orthorhombic SnGaLiSe4 [No. 39] by HSE06 hybrid DFT => E_f -0.71 eV atom⁻¹
tetragonal Co4VHf3 [No. 123], (001) biaxial strain, ε = +1% by GGA-PBEsol => electronic DOS in a window of about ±0.2 eV centered on the Fermi energy 1.071 states/eV per atom, DOS spin polarization near EF 12.74 %, maximum atom-resolved spin moment 0.970 μB, E(ε) − E(0) 1.982 meV per atom, average in-plane stress (tensile positive) 2.286 GPa
triclinic sodium dimolybdate [No. 2] by PBE0-1/3 => K0 44 GPa
orthorhombic CoPd2Y2 [No. 71], P = 15 GPa by GGA-PBEsol (remark: doubtful) => cell parameter along the b axis 5.199 angstrom
TlSe-type In0.5Ga0.5Se [No. 140], P = 2 GPa by GGA-PBEsol => average volume per atom 23.2 A^3/atom
hexagonal AuAgCs2Se2 [No. 187] by GGA-PBEsol => E_f -0.67 eV atom⁻¹
rhombohedral InCu2Ca [No. 166] by HSE06 hybrid DFT (remark: without LO-TO splitting) => top zone-centre optical mode 198 cm^-1
rhombohedral ordered CdSe0.8Te0.2 [No. 160] by r2SCAN meta-GGA => effective mass of electrons 0.08 m0
tetragonal FeCsSb [No. 129] by TASK => electronic DOS in a window of about ±0.2 eV centered on the Fermi energy 0.587 states/eV per atom, maximum atom-resolved spin moment 3.119 μB
orthorhombic Pd5Ni5Ta2 [No. 47], uniaxial [010] strain of -3% by revTPSS => electronic DOS in a window of about ±0.4 eV centered on the Fermi energy 0.789 states/eV per atom
trigonal BiIn4 [No. 164] by GGA-PBEsol => electronic DOS in a window of about ±0.2 eV centered on the Fermi energy 0.421 states/eV per atom
Ca2CoNi3 [C2/m], on the lattice of Ca2CoPt3 by r2SCAN meta-GGA => K0 43 GPa
tetragonal CuHf3 [No. 123] by MS-B86bl => E_f -0.10 eV atom⁻¹
triclinic nitrogen dioxide [No. 2] by RS-DDH => calculated minimum direct band gap 6.670 eV
rhombohedral GaIn3Mg2O8 [No. 166] by SevenNet-0 (machine-learned potential) => average volume per atom 12.7 A^3/atom
rock salt indium(III) phosphide [No. 225], uniaxial [110] strain of +2.4% by GAM => electronic DOS in a window of about ±0.2 eV centered on the Fermi energy 0.590 states/eV per atom, mean Fermi velocity ⟨vF⟩ 5.898 10⁵ m/s, uniaxial stress (+ tensile, − compressive) 2.057 GPa
tetragonal V2NbZrN4 [No. 123] by r2SCAN meta-GGA => E_f -1.39 eV atom⁻¹
PdNiInBi [P4mm] by SevenNet-0 (machine-learned potential) => E_f -0.06 eV atom⁻¹
CuCoSnTe4 [Imma] by AM05 => electronic DOS in a window of about ±0.4 eV centered on the Fermi energy 0.535 states/eV per atom
gold, +2.4% axial strain along [110] at fixed cross-section by EAM (force field) => E(ε) − E(0) 6.131 meV per atom, uniaxial stress (+ tensile, − compressive) 4.651 GPa
TaCu5 [P-62m], +2% uniaxial strain along [0001] by r2SCAN meta-GGA => average volume per atom 12.8 A^3/atom
hexagonal InLa6Ge2 [No. 189], with the lattice vectors of La6InSn2 by DFT-LDA => electronic DOS in a window of about ±0.2 eV centered on the Fermi energy 1.279 states/eV per atom
orthorhombic strontium stannate [No. 62], under +3.6% shear between [001] and [010] by evGW0@r2SCAN => calculated Eg 4.14 eV; vs expt.: unstrained SrSnO3 (perovskite, Pnma): optical gap = 4.06 eV
tetragonal ReNb8 [No. 139] by GGA-PBEsol => average volume per atom 17.1 A^3/atom